First-principles data

the study of doping limits (r2SCAN+rVV10, against HSE06's band edges) predicts that Ga2AuCuTe2Se2 (space group C2) has an n-type Fermi-level limit below E_C of 0.74 eV and a p-type doping limit above the VBM of 0.00 eV.
r²SCAN predicts that a neutral vacancy on the indium sublattice in hexaindium heptasulfide (space group P21/m) has a vacancy-induced change in total magnetic moment of 0.35 μB.
HISS gives CdCu2GeSeS3 (space group Cm) a calculated E_g (HISS) of 1.90 eV and a calculated difference between the lowest direct and fundamental band gaps (E_dir − E_g) in HISS of 0.00 eV.
r²SCAN predicts that WSc2O6 (space group Pbcn) has a crystal density of 5.91 g/cm3, a decomposition energy (negative if stable) of -6 meV/atom and an energy of cohesion of 6.88 eV atom⁻¹.
DD-r2SCANH with spin-orbit coupling gives GeTeS (space group P21/c) a lowest direct band-to-band transition energy minus band gap in DD-r2SCANH of 0.16 eV.
r²SCAN predicts that LaMn4Si2 (space group Cmmm) (no spin) has a volume of 14.7 Å³ per atom.
r2SCAN+rVV10 predicts that GeSiTe3 (space group P-1) has a total magnetic moment per atom of 0.00 μB per atom.
r²SCAN gives PbGaSr2N (space group P21/m) a volume of 26.2 Å³ per atom.
r²SCAN predicts that cobalt at an interstitial site in dihafnium selenide (space group P63/mmc) has a Co–host binding energy for a single guest atom of -1.28 eV, a relaxation volume of one Co interstitial of 17.1 Å^3 and a net spin moment change of the simulation cell after inserting one cobalt atom of 0.00 μB.
r2SCAN+rVV10, against HSE06's band edges gives hydrogen at an interstitial site in Re4InC14O14I3 (space group P-1) a donor ionization energy of 1.78 eV, an energy of the defect's acceptor level (E_VBM = 0) of 1.11 eV, a depth ΔE of the deepest defect level from the closer of E_c and E_v of 1.11 eV and a defect formation energy of interstitial hydrogen in the +1 charge state for E_F at the top of the valence band of 1.11 eV.
r²SCAN gives a dilute Sr solute in NbRe (space group Cmmm) an enthalpy of solution of Sr of 4.84 eV, a Sr dissolution enthalpy under solute-saturated conditions of 4.84 eV and a ΔV_rel(Sr) of 6.8 Å^3.
r2SCAN+rVV10 gives gadolinium niobate (space group C2/c) a highest magnetic moment on any atom of 6.88 μB, a volume magnetization μ_0M of 0.00 T and an energy advantage of parallel spin alignment over the best alternative arrangement of -1 meV per magnetic atom.
HSE gives InSiS3 (space group P-31m) a calculated direct band gap of 2.85 eV and a calculated band gap with SOC of 1.99 eV.
r2SCAN+rVV10 gives PtCo8 (space group Cmcm) a highest magnetic moment on any atom of 1.97 μB, a volume magnetization μ_0M of 1.72 T, an abs(P(E_F)) of 66 % and an energy advantage of parallel spin alignment over the best alternative arrangement of 89 meV per magnetic atom.
r2SCAN+rVV10 predicts that B1 yttrium monotelluride has a shear modulus of 27 GPa and a Young's modulus (Y) of 71 GPa.
r²SCAN gives AlZnAsS (space group Pca21) a formation energy of -0.80 eV atom⁻¹.